Calculated properties

r2SCAN gives Cu2Si (copper silicide) (Cm, No. 8) a mean Cu Bader volume of 11.5 Å^3 and a mean Si Bader volume of 13.4 Å^3.
r2SCAN predicts that intermetallic Sr2RhGa7 (P-4m2, No. 115) has a mean Sr Bader volume of 18.8 Å^3, a mean Rh Bader volume of 23.2 Å^3 and a mean Ga Bader volume of 20.2 Å^3.
r²SCAN+rVV10 gives C5H5Ag2Cl2NS (P2_1/c, No. 14) a mean Ag Bader volume of 19.6 Å^3, a mean C Bader volume of 10.0 Å^3, a mean N Bader volume of 12.9 Å^3, a mean H Bader volume of 5.1 Å^3, a mean S Bader volume of 20.8 Å^3 and a mean Cl Bader volume of 28.0 Å^3.
r²SCAN+U predicts that Ba2LaCo2TaO8 (P2/m) has a mean Ba Bader volume of 21.7 Å^3, a mean La Bader volume of 17.4 Å^3, a mean Co Bader volume of 10.2 Å^3, a mean Ta Bader volume of 8.9 Å^3 and a mean O Bader volume of 12.7 Å^3.
r²SCAN+rVV10 predicts that C10H15ClCuN2O2S (P-1, No. 2) has a mean Cl Bader volume of 31.5 Å^3.
r2SCAN predicts that Cr2RhPt (I-4m2) has a mean Cr Bader volume of 10.3 Å^3, a mean Rh Bader volume of 16.5 Å^3 and a mean Pt Bader volume of 19.1 Å^3.
r2SCAN gives Sr2PtAu3Zn4 (P-4m2) a mean Sr Bader volume of 18.9 Å^3, a mean Pt Bader volume of 25.7 Å^3, a mean Au Bader volume of 27.7 Å^3 and a mean Zn Bader volume of 15.4 Å^3.
r2SCAN predicts that Ba3BiHf2O9 (P-3m1) has a mean Ba Bader volume of 23.1 Å^3, a mean Bi Bader volume of 14.1 Å^3, a mean Hf Bader volume of 9.8 Å^3 and a mean O Bader volume of 14.1 Å^3.
r2SCAN predicts that Ti8Bi2Te (C2/m) has a mean Ti Bader volume of 15.1 Å^3, a mean Bi Bader volume of 29.1 Å^3 and a mean Te Bader volume of 27.4 Å^3.
r2SCAN predicts that BaRh2SnAs (barium rhodium tin arsenide) (I4mm, No. 107) has a mean Ba Bader volume of 27.6 Å^3, a mean Rh Bader volume of 19.9 Å^3, a mean Sn Bader volume of 27.8 Å^3 and a mean As Bader volume of 21.8 Å^3.
r2SCAN gives NiAlGe (nickel aluminum germanide) (P4/nmm, No. 129) a mean Ni Bader volume of 14.8 Å^3, a mean Al Bader volume of 7.0 Å^3 and a mean Ge Bader volume of 21.1 Å^3.
r²SCAN+rVV10 predicts that TlAgTe3 (thallium silver telluride) (C2/c, No. 15) has a mean Tl Bader volume of 31.0 Å^3, a mean Ag Bader volume of 23.1 Å^3 and a mean Te Bader volume of 35.1 Å^3.
r²SCAN+rVV10 predicts that AgGa4Se7 (silver gallium selenide) (Pmn2_1, No. 31) has a mean Ag Bader volume of 26.0 Å^3, a mean Ga Bader volume of 14.4 Å^3 and a mean Se Bader volume of 32.1 Å^3.
r2SCAN gives Ra2ScAmO6 (radium scandium americium oxide) (Fm-3m, No. 225) a mean Ra Bader volume of 25.3 Å^3, a mean Sc Bader volume of 8.5 Å^3, a mean Am Bader volume of 14.0 Å^3 and a mean O Bader volume of 13.8 Å^3.
r2SCAN gives intermetallic YAl2Sn2 (Cmcm, No. 63) a mean Y Bader volume of 16.6 Å^3, a mean Al Bader volume of 17.7 Å^3 and a mean Sn Bader volume of 29.4 Å^3.
r2SCAN gives LaAl2CmO6 (Imm2, No. 44) a mean La Bader volume of 16.3 Å^3, a mean Al Bader volume of 3.1 Å^3, an average Bader volume of Cm of 15.9 Å^3 and a mean O Bader volume of 11.5 Å^3.
r2SCAN gives Ce3FeAlS7 (cerium iron aluminum sulfide) (P6_3, No. 173) a mean Ce Bader volume of 19.9 Å^3, a mean Fe Bader volume of 10.8 Å^3, a mean Al Bader volume of 4.9 Å^3 and a mean S Bader volume of 27.3 Å^3.
r2SCAN predicts that LaMg3As3 (lanthanum magnesium arsenide) (Pnma, No. 62) has a mean La Bader volume of 23.3 Å^3, a mean Mg Bader volume of 6.9 Å^3 and a mean As Bader volume of 41.6 Å^3.
r2SCAN gives CaGd4O7 (calcium gadolinium oxide) (P-1, No. 2) a mean Ca Bader volume of 12.3 Å^3, a mean Gd Bader volume of 15.0 Å^3 and a mean O Bader volume of 15.3 Å^3.
r2SCAN predicts that CeNiSnH (cerium nickel tin hydride) (Pnma, No. 62) has a mean Ce Bader volume of 20.4 Å^3, a mean Ni Bader volume of 16.5 Å^3, a mean Sn Bader volume of 24.7 Å^3 and a mean H Bader volume of 5.8 Å^3.
r2SCAN predicts that intermetallic Nb2Ru3Sn (Cmmm, No. 65) has a mean Nb Bader volume of 13.1 Å^3, a mean Ru Bader volume of 17.9 Å^3 and a mean Sn Bader volume of 16.0 Å^3.
r²SCAN+rVV10 gives C30H2F20O4Pt (P-1, No. 2) a mean Pt Bader volume of 18.8 Å^3, a mean H Bader volume of 5.6 Å^3, a mean C Bader volume of 7.9 Å^3, a mean O Bader volume of 13.1 Å^3 and a mean F Bader volume of 15.2 Å^3.
r²SCAN+rVV10 predicts that TaV2Se6 (tantalum vanadium selenide) (C2/m, No. 12) has a mean Ta Bader volume of 13.1 Å^3, a mean V Bader volume of 10.0 Å^3 and a mean Se Bader volume of 27.6 Å^3.
r2SCAN gives intermetallic YPtZn3 (P2_1/m, No. 11) a mean Y Bader volume of 14.9 Å^3, a mean Pt Bader volume of 24.1 Å^3 and a mean Zn Bader volume of 16.1 Å^3.
r²SCAN+U gives VC2O6 (C2/c, No. 15) a mean V Bader volume of 6.9 Å^3, a mean C Bader volume of 3.1 Å^3 and a mean O Bader volume of 14.9 Å^3.
r2SCAN predicts that MgScS2 (magnesium scandium sulfide) (R-3m, No. 166) has a mean Mg Bader volume of 5.5 Å^3, a mean Sc Bader volume of 11.0 Å^3 and a mean S Bader volume of 27.1 Å^3.
r2SCAN gives La2RbC6O6N6Cl (P6_3/m, No. 176) a mean Rb Bader volume of 27.7 Å^3, a mean La Bader volume of 18.0 Å^3, a mean C Bader volume of 4.2 Å^3, a mean O Bader volume of 13.5 Å^3, a mean N Bader volume of 13.8 Å^3 and a mean Cl Bader volume of 33.9 Å^3.
r²SCAN+rVV10 predicts that C9H5N3 (P2_1/c, No. 14) has a mean C Bader volume of 9.7 Å^3, a mean H Bader volume of 6.4 Å^3 and a mean N Bader volume of 18.2 Å^3.
r2SCAN gives CaFeAuP (calcium iron gold phosphide) (P4/nmm, No. 129) a mean Ca Bader volume of 13.5 Å^3, a mean Fe Bader volume of 11.9 Å^3, a mean Au Bader volume of 25.3 Å^3 and a mean P Bader volume of 24.2 Å^3.
r2SCAN gives B2 GaRh a mean Rh Bader volume of 16.2 Å^3 and a mean Ga Bader volume of 10.8 Å^3.
r2SCAN predicts that Mn2FeC (manganese iron carbide) (P2_1/c, No. 14) has a mean Mn Bader volume of 10.3 Å^3, a mean Fe Bader volume of 11.1 Å^3 and a mean C Bader volume of 9.5 Å^3.
r2SCAN predicts that intermetallic MgAg6Zn6 (Immm, No. 71) has a mean Mg Bader volume of 7.3 Å^3, a mean Ag Bader volume of 19.9 Å^3 and a mean Zn Bader volume of 13.9 Å^3.